{"compound": "interstitial N2 in amorphous Ga-Zn-O (Ga:Zn = 1:5)", "system": "EF = E_CBM, with respect to N2(g)", "method": "HSE06 (relaxed in HSE06)", "remark": "a learned potential made the glass; not checked against measurements; without dispersion", "site-to-site standard deviation of the formation energy E_f in the 0 charge state (sites beside voids) [eV]": 0.38}